Calculated properties

Calculations on the (001) surface plane of Ag2TeO3 in P2_1/c, no. 14 (10.8 Å film) with MS1 (remark: doubtful: it includes the strain energy of another functional's geometry) yield a surface energy of 0.25 J/m2.
With GGA-PBEsol, we obtain for the neutral hydrogen interstitial (H_i) in La10Ge3As3 in P31m, no. 157 (48-atom cell, from the pure elements) a formation energy of -1.12 eV.
With r²SCAN, we obtain for intermetallic RhCo2Ni3Al6 in Amm2, no. 38 a lattice constant a of 2.860 Å, a lattice constant b of 5.681 Å and a lattice constant c of 17.52 Å.
Calculations on the (110) surface plane of CrGeO4 in I4_1md, no. 109 (4.4 Å film) with HSEsol yield a theoretical band gap of 2.21 eV.